DFT results

Within r2SCAN+rVV10 on rev-vdW-DF2 geometries, an ordered monolayer of the sulfonic acid C18H38O3S (R-SO3H → RSO3* + ½ H2, R = octadecyl) on unmodified copper (100) (surface density 4.51 molecules per nm², 2 in each cell) (remark: not checked against measurements) is found to have an average reaction energy per adsorbate (uncoated surface and gas as reference, negative = favourable) of -3.17 eV and a substrate work function before coating of 4.65 eV.
An ordered monolayer of the aminosilane C14H16F17NSi (O-H* + R-SiMe2(NMe2) → O-SiMe2R* + HNMe2, R = 1H,1H,2H,2H-perfluorodecyl) on hydroxylated α-Al2O3(0001), with 15.3 bridging OH per nm² (2.04 molecules per nm², 2 per cell) was studied in r2SCAN+rVV10 on rev-vdW-DF2 geometries (remark: not checked against measurements), where its average reaction energy per adsorbate (uncoated surface and gas as reference, negative = favourable) equals -1.15 eV.
Within BEEF-vdW on rev-vdW-DF2 geometries, an ordered monolayer of the thiol C11H24S (R-SH → RS* + ½ H2, R = undecyl) on clean TiN(100) (surface density 3.74 molecules per nm², 1 in each cell) (remark: not checked against measurements) is found to have an average reaction energy per adsorbate (uncoated surface and gas as reference, negative = favourable) of -1.31 eV and a substrate work function before coating of 3.15 eV.
Within optB88-vdW on rev-vdW-DF2 geometries, an ordered monolayer of the silanetriol C11H26O3Si (O-H* + R-Si(OH)3 → O-Si(OH)2R* + H2O, R = undecyl) on α-cristobalite SiO₂(101) surface with 4.9 single silanol groups per nm² (surface density 4.9 molecules per nm², 2 in each cell) (remark: not checked against measurements; the silanes aren't cross-linked) is found to have an average reaction energy per adsorbate (uncoated surface and gas as reference, negative = favourable) of -1.97 eV.
Within r2SCAN+rVV10 on rev-vdW-DF2 geometries, an ordered monolayer of the thiol C8H18S (R-SH → RS* + ½ H2, R = octyl) on unmodified platinum (111) (surface density 4.28 molecules per nm², 2 in each cell) (remark: not checked against measurements) is found to have an average reaction energy per adsorbate (uncoated surface and gas as reference, negative = favourable) of -2.29 eV and a substrate work function before coating of 5.84 eV.
An ordered monolayer of the alkene C20H40 (Si-H* + R-CH=CH2 → Si-CH2CH2R*, R = octadecyl) on Si(111), with one H on each top Si atom (5.21 molecules per nm², 2 per cell) was studied in rev-vdW-DF2 (remark: not checked against measurements), where its average reaction energy per adsorbate (uncoated surface and gas as reference, negative = favourable) equals -1.99 eV and its reaction energy per unit area relative to the uncoated surface and gas-phase molecules (negative = favorable) equals -10.4 eV/nm².
An ordered monolayer of the alkyne C14H26 (R-C≡CH → RCC* + ½ H2, R = dodecyl) on bare Ru(0001) (3.97 molecules per nm², 1 per cell) was studied in optB88-vdW on rev-vdW-DF2 geometries (remark: not checked against measurements), where its average reaction energy per adsorbate (uncoated surface and gas as reference, negative = favourable) equals -3.72 eV.
Within optB88-vdW on rev-vdW-DF2 geometries, an ordered monolayer of the thiol C4H10S (R-SH → RS* + H*, R = butyl, H* on a surface anion) on pristine m-HfO₂(001) (surface density 3.79 molecules per nm², 1 in each cell) (remark: not checked against measurements) is found to have an average reaction energy per adsorbate (uncoated surface and gas as reference, negative = favourable) of -1.89 eV.
Within BEEF-vdW on rev-vdW-DF2 geometries, an ordered monolayer of the carboxylic acid C19H38O2 (R-COOH → RCOO* + H*, R = octadecyl, H* on a surface anion) on pristine anatase TiO₂(101) (surface density 5.17 molecules per nm², 2 in each cell) (remark: not checked against measurements) is found to have an average reaction energy per adsorbate (uncoated surface and gas as reference, negative = favourable) of -2.01 eV.
An ordered monolayer of the phosphonic acid C6H7O3P (R-PO(OH)2 → RPO3* + H2, R = phenyl) on unmodified tungsten (110) (surface density 4.72 molecules per nm², 2 in each cell) was studied in BEEF-vdW on rev-vdW-DF2 geometries (remark: not checked against measurements), where its average reaction energy per adsorbate (uncoated surface and gas as reference, negative = favourable) equals -3.19 eV and its substrate work function before coating equals 5.06 eV.
An ordered monolayer of the thiol C2H6S (R-SH → RS* + ½ H2, R = ethyl) on unmodified cobalt (0001) (surface density 5.44 molecules per nm², 2 in each cell) was studied in BEEF-vdW on rev-vdW-DF2 geometries (remark: not checked against measurements), where its average reaction energy per adsorbate (uncoated surface and gas as reference, negative = favourable) equals -1.27 eV and its substrate work function before coating equals 5.14 eV.
An ordered monolayer of the silanetriol C18H40O3Si (O-H* + R-Si(OH)3 → O-Si(OH)2R* + H2O, R = octadecyl) on 4H-SiC(0001), with one OH on each top Si atom (surface density 4.88 molecules per nm², 2 in each cell) was studied in optB88-vdW on rev-vdW-DF2 geometries (remark: not checked against measurements; on the hexagonally stacked one of this polytype's two terraces; the silanes aren't cross-linked), where its average reaction energy per adsorbate (uncoated surface and gas as reference, negative = favourable) equals -1.91 eV.
An ordered monolayer of the silanetriol C18H40O3Si (O-H* + R-Si(OH)3 → O-Si(OH)2R* + H2O, R = octadecyl) on β-Si₃N₄(0001) surface with 6.0 OH/nm² and 6.0 NH/nm² (surface density 4 molecules per nm², 2 in each cell) was studied in BEEF-vdW on rev-vdW-DF2 geometries (remark: not checked against measurements; the silanes aren't cross-linked), where its average reaction energy per adsorbate (uncoated surface and gas as reference, negative = favourable) equals -1.21 eV.
An ordered monolayer of the phosphonic acid C11H25O4P (R-PO(OH)2 → RPO3H* + ½ H2, R = 11-hydroxyundecyl) on unmodified molybdenum (110) (surface density 4.09 molecules per nm², 2 in each cell) was studied in BEEF-vdW on rev-vdW-DF2 geometries (remark: not checked against measurements), where its average reaction energy per adsorbate (uncoated surface and gas as reference, negative = favourable) equals -2.92 eV and its substrate work function before coating equals 4.80 eV.
Within rev-vdW-DF2, an ordered monolayer of the sulfonic acid C10H5F17O3S (R-SO3H → RSO3* + H*, R = 1H,1H,2H,2H-perfluorodecyl, H* on a surface anion) on clean Cu₂O(111) (surface density 2.15 molecules per nm², 2 in each cell) (remark: not checked against measurements; a non-stoichiometric surface may be more stable; includes a rearrangement of the surface) is found to have an average reaction energy per adsorbate (uncoated surface and gas as reference, negative = favourable) of -2.68 eV and a reaction energy per unit area relative to the uncoated surface and gas-phase molecules (negative = favorable) of -5.8 eV/nm².
Within optB88-vdW on rev-vdW-DF2 geometries, an ordered monolayer of the thiol C10H5F17S (R-SH → RS* + ½ H2, R = 1H,1H,2H,2H-perfluorodecyl) on unmodified tantalum (110) (surface density 3.72 molecules per nm², 2 in each cell) (remark: not checked against measurements) is found to have an average reaction energy per adsorbate (uncoated surface and gas as reference, negative = favourable) of -3.85 eV.
An ordered monolayer of the thiol C8H18S (R-SH → RS* + ½ H2, R = octyl) on unmodified silver (111) (surface density 5.56 molecules per nm², 2 in each cell) was studied in r2SCAN+rVV10 on rev-vdW-DF2 geometries (remark: not checked against measurements; without the metal adatoms that real thiolates bind), where its average reaction energy per adsorbate (uncoated surface and gas as reference, negative = favourable) equals -1.41 eV.